Simulation summary

| formula | space group | system | theory | remark | result |
|---|---|---|---|---|---|
| Ir5CuAl4 | P4/mmm, No. 123 | (110) surface plane, 4.2 Å thick film | PBEsol | - | surface energy 2.44 J/m2 |
| K2Cu3Se4O12 | P-1 | neutral O vacancy (site 3 of 6), 42-atom cell | r2SCAN | - | mean outward shift of the defect site's first shell of neighbours -0.024 Å; largest shift of a host atom 0.417 Å |
| SrMg3La2 | P4/mmm, No. 123 | - | r2SCAN | - | lattice constant a 4.044 Å; lattice constant c 12.19 Å; density 3.651 g/cm³; mean distance to the nearest neighbour 3.477 Å; shortest distance between two atoms 3.432 Å |
| Ca3VN3 | Cmcm, No. 63 | Co_V, 1 in every 4 substituted | PBEsol | - | net spin moment of the cell 2 μB; largest spin moment on one atom 1.183 μB |
| stannite Cu2CdSiTe4 | I-42m | Ru substituting for Cd, 1 in 4 | PBEsol | doubtful | net spin moment of the cell 0.000 μB; largest spin moment on one atom 0.000 μB |
| Al4NP3 | R3m | (11-20) surface, 5.5 Å film | optB88-vdW | doubtful: it includes the strain energy of another functional's geometry | surface energy 0.96 J/m2 |
| AlIn3AsSb3 | Cm | - | PBEsol | - | bulk modulus 48 GPa |
| YSc2Al | P4mm, No. 99 | (110) surface plane, 4.7 Å thick film | PET-OMat-S (machine-learned potential) | - | surface energy 0.98 J/m2 |
| Mo2STe3 | C2/m, No. 12 | atomically thin sheet, layer count 4 | HISS+SOC | - | electron affinity 3.73 eV |
| Sc3PtGa2Al3 | P-62m, No. 189 | (10-10) surface plane, 11.5 Å thick film | HSE12 | - | theoretical band gap 0.00 eV |
| BaN3Cl | P2_1/m, No. 11 | - | r2SCAN | - | median energy of the optical transitions 8.553 eV |
| Pt2Si3 | P63/mmc | Re substituting for Pt, 6.25% Re | HSE06 | - | density of states within about 0.4 eV of the Fermi level 0.225 states/eV per atom |
| Ir2Sn3 | C2/c, No. 15 | (110) surface plane, 10.3 Å thick film | BLYP | doubtful: it includes the strain energy of another functional's geometry | surface energy 0.87 J/m2 |
| Ti2VSi2Ge | Cmmm, No. 65 | - | PBEsol | - | density of states within about 0.2 eV of the Fermi level 0.603 states/eV per atom |
| InGeTe | R-3m | Al substituting for In, 1 in 8 | rVV10 | - | substitution energy -0.33 eV |
| HfAuAg | - | film, in (110) orientation,, roughly 8 Å in thickness, outermost Ag sites occupied by Cd | LDA | - | work function 4.49 eV |
| RhZnSb | F-43m, No. 216 | (110) surface plane, 8.6 Å thick film | r2SCAN | - | mean distance to the nearest neighbour 2.538 Å; distance between the film's outermost nuclei 6.704 Å; shortest distance between two atoms 2.486 Å |
| Ba3NbFe2O9 | P-3m1 | neutral Fe vacancy, 30-atom cell | HSE12s | - | net spin moment of the cell 10 μB; largest spin moment on one atom 3.908 μB |
| Ni6Cu3Sn2Sb | P-3m1 | Pd substituting for Ni (next to 4 Cu, 1 Sb and 3 Sn), 1 in 24 | r2SCAN | - | density of states within about 0.4 eV of the Fermi level 0.514 states/eV per atom |
| Ga2AlB2As5 | Cm, No. 8 | (010) surface plane, 3.7 Å thick film | HSE06 | - | mean distance to the nearest neighbour 2.156 Å; distance between the film's outermost nuclei 3.070 Å; shortest distance between two atoms 1.980 Å |
| La2Ni3P4 | P-4m2, No. 115 | V_La⁰, supercell size: 36 atoms, reference: pure elements | r2SCAN | - | defect formation energy 5.04 eV |
| In2AlN2As | Imm2, No. 44 | (100) surface plane, 5.5 Å thick film | SOGGA | doubtful: it includes the strain energy of another functional's geometry | surface energy 1.09 J/m2 |
| HfIrGe | P6_3mc, No. 186 | - | PET-OMat-S (machine-learned potential) | without LO-TO splitting | top optical phonon 224 cm-1 |
| Ca3Y3AsP2S3 | Cm | - | PBEsol | - | volume 22.8 Å³/atom |
| VSn3S8 | R-3m, No. 166 | S_Sn⁰, supercell of 24 atoms | HSE12s | - | net spin moment of the cell 2 μB; largest spin moment on one atom 1.834 μB |
| CsCo2S2 | I4/mmm | - | r2SCAN | - | net moment 0.44 μB/atom |
| Ca4Ag4Te4I3Cl | Cm, No. 8 | - | LDA | - | theoretical band gap 1.82 eV |
| YbHg | Pm-3m, No. 221 | (110) surface plane, 15.6 Å thick film | MS-PBEl | doubtful | density of states within about 0.2 eV of the Fermi level 0.609 states/eV per atom |
| Pd6Sn2Si | - | film, in (10-10) orientation,, around 12 Å in thickness, indices relative to the ordered structure's axes, outermost Pd exchanged for Ag | PBEsol | - | density of states within about 0.2 eV of the Fermi level 0.328 states/eV per atom |
| Cs4Au2AsP | Amm2, No. 38 | - | r2SCAN+D3(BJ) | doubtful: it includes the strain energy of another functional's geometry | energy of mixing from Cs2AuAs and Cs2AuP in the Cmcm structure -0.450 meV/atom |
| ScZrTe | P4/nmm, No. 129 | (001) surface plane, 7.9 Å thick film | HISS | doubtful: it includes the strain energy of another functional's geometry | surface energy 1.22 J/m2 |
| K2YBiS4 | P2/m | neutral Y vacancy, 32-atom cell, from the pure elements | PET-OMat-S (machine-learned potential) | - | defect formation energy 9.33 eV |